Q: What does r2SCAN give for AgCuS (No. 63)?
A: The bulk over shear modulus is 3.10, the longitudinal sound speed is 3.45 km/s, the transverse sound speed is 1.64 km/s, the mean sound speed is 1.84 km/s, the Debye temperature is 208 K and the minimum lattice thermal conductivity is 0.54 W/(m K).

Q: What does r2SCAN give for Pt2AgAu (No. 166) (remark: metallic, and in good metals electrons carry most of the heat)?
A: The bulk over shear modulus is 3.67, the longitudinal sound speed is 3.86 km/s, the transverse sound speed is 1.73 km/s, the mean sound speed is 1.95 km/s, the Debye temperature is 229 K and the minimum lattice thermal conductivity is 0.64 W/(m K).

Q: What does r2SCAN give for GdCuGe (No. 194) (remark: metallic, and in good metals electrons carry most of the heat)?
A: The bulk over shear modulus is 1.60, the longitudinal sound speed is 4.55 km/s, the transverse sound speed is 2.66 km/s, the mean sound speed is 2.95 km/s, the Debye temperature is 326 K and the minimum lattice thermal conductivity is 0.76 W/(m K).

Q: What does r²SCAN+rVV10 give for La4BiAs2Se (No. 10) (remark: metallic, and in good metals electrons carry most of the heat)?
A: The bulk over shear modulus is 1.71, the longitudinal sound speed is 4.22 km/s, the transverse sound speed is 2.42 km/s, the mean sound speed is 2.69 km/s, the Debye temperature is 255 K and the minimum lattice thermal conductivity is 0.51 W/(m K).

Task: estimate the r2SCAN result for Y2CoB10 (No. 55) (remark: metallic, and in good metals electrons carry most of the heat).
Answer: bulk over shear modulus 1.51, longitudinal sound speed 8.98 km/s, transverse sound speed 5.33 km/s, mean sound speed 5.90 km/s, Debye temperature 822 K and minimum lattice thermal conductivity 2.4 W/(m K)

Task: estimate the r2SCAN result for La2AgAu3Zn4 (No. 115) (remark: metallic, and in good metals electrons carry most of the heat).
Answer: bulk over shear modulus 7.08, longitudinal sound speed 3.28 km/s, transverse sound speed 1.13 km/s, mean sound speed 1.29 km/s, Debye temperature 139 K and minimum lattice thermal conductivity 0.41 W/(m K)

Task: estimate the r²SCAN+rVV10 result for SnSiTe3 (No. 162) (remark: metallic, and in good metals electrons carry most of the heat).
Answer: bulk over shear modulus 2.12, longitudinal sound speed 2.75 km/s, transverse sound speed 1.48 km/s, mean sound speed 1.65 km/s, Debye temperature 156 K and minimum lattice thermal conductivity 0.32 W/(m K)

Q: What does r2SCAN give for HfFe3Ge2 (No. 194) (remark: metallic, and in good metals electrons carry most of the heat)?
A: The bulk over shear modulus is 2.49, the longitudinal sound speed is 4.73 km/s, the transverse sound speed is 2.42 km/s, the mean sound speed is 2.71 km/s, the Debye temperature is 332 K and the minimum lattice thermal conductivity is 0.90 W/(m K).

Task: estimate the r2SCAN result for BaPtAuAl5 (Imm2) (remark: metallic, and in good metals electrons carry most of the heat).
Answer: bulk over shear modulus 1.47, longitudinal sound speed 4.74 km/s, transverse sound speed 2.83 km/s, mean sound speed 3.13 km/s, Debye temperature 343 K and minimum lattice thermal conductivity 0.78 W/(m K)

Q: What does r2SCAN give for Y2RuAgC (P4/mmm) (remark: metallic, and in good metals electrons carry most of the heat)?
A: The bulk over shear modulus is 1.99, the longitudinal sound speed is 5.34 km/s, the transverse sound speed is 2.93 km/s, the mean sound speed is 3.26 km/s, the Debye temperature is 362 K and the minimum lattice thermal conductivity is 0.87 W/(m K).

Task: estimate the r2SCAN result for NiAuGe2 (No. 164) (remark: metallic, and in good metals electrons carry most of the heat).
Answer: bulk over shear modulus 3.23, longitudinal sound speed 4.19 km/s, transverse sound speed 1.96 km/s, mean sound speed 2.21 km/s, Debye temperature 260 K and minimum lattice thermal conductivity 0.71 W/(m K)

Q: What does r2SCAN give for Ba2IrH5 (No. 107)?
A: The bulk over shear modulus is 1.98, the longitudinal sound speed is 3.29 km/s, the transverse sound speed is 1.81 km/s, the mean sound speed is 2.02 km/s, the Debye temperature is 236 K and the minimum lattice thermal conductivity is 0.60 W/(m K).

Q: What does r2SCAN give for Ag3PdF8 (No. 166) (remark: metallic, and in good metals electrons carry most of the heat)?
A: The bulk over shear modulus is 4.25, the longitudinal sound speed is 3.97 km/s, the transverse sound speed is 1.68 km/s, the mean sound speed is 1.90 km/s, the Debye temperature is 236 K and the minimum lattice thermal conductivity is 0.71 W/(m K).

Task: estimate the r2SCAN result for YbCuGe (No. 194) (remark: metallic, and in good metals electrons carry most of the heat).
Answer: bulk over shear modulus 1.81, longitudinal sound speed 3.75 km/s, transverse sound speed 2.12 km/s, mean sound speed 2.35 km/s, Debye temperature 262 K and minimum lattice thermal conductivity 0.62 W/(m K)

Q: What does r2SCAN give for Zr2CuSi2 (C2/m) (remark: metallic, and in good metals electrons carry most of the heat)?
A: The bulk over shear modulus is 1.56, the longitudinal sound speed is 6.80 km/s, the transverse sound speed is 3.99 km/s, the mean sound speed is 4.43 km/s, the Debye temperature is 519 K and the minimum lattice thermal conductivity is 1.3 W/(m K).

Task: estimate the r²SCAN+U result for La2ScVO6 (No. 14).
Answer: bulk over shear modulus 2.07, longitudinal sound speed 6.77 km/s, transverse sound speed 3.67 km/s, mean sound speed 4.09 km/s, Debye temperature 522 K and minimum lattice thermal conductivity 1.4 W/(m K)

Q: What does r2SCAN give for TiPd4Sn (C2/m) (remark: metallic, and in good metals electrons carry most of the heat)?
A: The bulk over shear modulus is 4.10, the longitudinal sound speed is 4.59 km/s, the transverse sound speed is 1.97 km/s, the mean sound speed is 2.22 km/s, the Debye temperature is 264 K and the minimum lattice thermal conductivity is 0.75 W/(m K).

Task: estimate the r²SCAN+U result for paramontroseite VO2 (Pnma).
Answer: bulk over shear modulus 2.01, longitudinal sound speed 7.54 km/s, transverse sound speed 4.12 km/s, mean sound speed 4.59 km/s, Debye temperature 620 K and minimum lattice thermal conductivity 1.8 W/(m K)
As measured, VO2 (phase not stated) has a Debye temperature of 700 K (powder, calorimetric, insulating phase, evaluated at 150 K).

Q: What does r²SCAN+rVV10 give for Ba2YScTe5 (No. 36)?
A: The bulk over shear modulus is 1.93, the longitudinal sound speed is 3.36 km/s, the transverse sound speed is 1.86 km/s, the mean sound speed is 2.07 km/s, the Debye temperature is 187 K and the minimum lattice thermal conductivity is 0.36 W/(m K).

Task: estimate the r2SCAN result for ScPd5Al2 (No. 139) (remark: metallic, and in good metals electrons carry most of the heat).
Answer: bulk over shear modulus 2.23, longitudinal sound speed 5.44 km/s, transverse sound speed 2.88 km/s, mean sound speed 3.22 km/s, Debye temperature 389 K and minimum lattice thermal conductivity 1.0 W/(m K)

Q: What does r2SCAN give for La2PtAu (No. 11) (remark: metallic, and in good metals electrons carry most of the heat)?
A: The bulk over shear modulus is 4.25, the longitudinal sound speed is 3.12 km/s, the transverse sound speed is 1.32 km/s, the mean sound speed is 1.49 km/s, the Debye temperature is 149 K and the minimum lattice thermal conductivity is 0.36 W/(m K).

Q: What does r2SCAN give for PrCo12B6 (No. 166) (remark: metallic, and in good metals electrons carry most of the heat)?
A: The bulk over shear modulus is 1.74, the longitudinal sound speed is 6.83 km/s, the transverse sound speed is 3.90 km/s, the mean sound speed is 4.33 km/s, the Debye temperature is 600 K and the minimum lattice thermal conductivity is 1.8 W/(m K).

Q: What does r2SCAN give for BaPtTeO6 (No. 149)?
A: The bulk over shear modulus is 2.54, the longitudinal sound speed is 4.87 km/s, the transverse sound speed is 2.48 km/s, the mean sound speed is 2.78 km/s, the Debye temperature is 331 K and the minimum lattice thermal conductivity is 0.88 W/(m K).

Task: estimate the r2SCAN result for LaMg2NbN4 (No. 31).
Answer: bulk over shear modulus 2.68, longitudinal sound speed 6.06 km/s, transverse sound speed 3.02 km/s, mean sound speed 3.39 km/s, Debye temperature 409 K and minimum lattice thermal conductivity 1.1 W/(m K)